{"compound": "a single B adatom on Cu(111)", "method": "transition-state theory on RPBE with r²SCAN+rVV10's prefactor", "remark": "the same calculation in r2SCAN+rVV10 missed its lab check on barriers", "single-path hopping rate in the most favourable direction at 25 °C [s⁻¹]": 2.8e+11}
{"compound": "isolated ruthenium adatom on the (110) surface of tungsten subjected to 1.5% tensile biaxial strain", "method": "transition-state theory on RPBE with r²SCAN+rVV10's prefactor", "remark": "not checked against measurements", "single-path hopping rate in the most favourable direction at 25 °C [s⁻¹]": 0.045, "single-path hopping rate in the most favourable direction at 100 °C [s⁻¹]": 24, "single-path hopping rate in the most favourable direction at 250 °C [s⁻¹]": 31000, "single-path hopping rate in the most favourable direction at 400 °C [s⁻¹]": 1.6e+06}
{"compound": "isolated Ru adatom on Ru(0001) with 0.25 ML O", "method": "transition-state theory on r²SCAN+rVV10", "remark": "not checked against measurements; the adatom is metastable, as it's lower once it enters or rearranges the surface; the slab's magnetism may be an artefact; the added element's arrangement is assumed; the prefactor is assumed, and may be tenfold off", "single-path hopping rate in the most favourable direction at 25 °C [s⁻¹]": 2500, "single-path hopping rate in the most favourable direction at 100 °C [s⁻¹]": 240000, "single-path hopping rate in the most favourable direction at 250 °C [s⁻¹]": 4.8e+07, "single-path hopping rate in the most favourable direction at 400 °C [s⁻¹]": 9.6e+08}
{"compound": "Au adatom on Co(0001)", "method": "transition-state theory on r²SCAN+rVV10 with RPBE's prefactor", "remark": "this method missed its lab check on barriers", "single-path hopping rate in the most favourable direction at 25 °C [s⁻¹]": 2.5e+10}
{"compound": "Ge adatom on Mo(110)", "method": "transition-state theory on RPBE with r²SCAN+rVV10's prefactor", "remark": "the same calculation in r2SCAN+rVV10 missed its lab check on barriers", "single-path hopping rate in the most favourable direction at 25 °C [s⁻¹]": 910, "single-path hopping rate in the most favourable direction at 100 °C [s⁻¹]": 74000, "single-path hopping rate in the most favourable direction at 250 °C [s⁻¹]": 1.1e+07, "single-path hopping rate in the most favourable direction at 400 °C [s⁻¹]": 1.8e+08}
{"compound": "isolated ruthenium adatom on the (110) surface of tantalum subjected to 3% tensile biaxial strain", "method": "transition-state theory on PBEsol with r²SCAN+rVV10's prefactor", "remark": "not checked against measurements", "single-path hopping rate in the most favourable direction at 25 °C [s⁻¹]": 0.33, "single-path hopping rate in the most favourable direction at 100 °C [s⁻¹]": 120, "single-path hopping rate in the most favourable direction at 250 °C [s⁻¹]": 91000, "single-path hopping rate in the most favourable direction at 400 °C [s⁻¹]": 3.7e+06}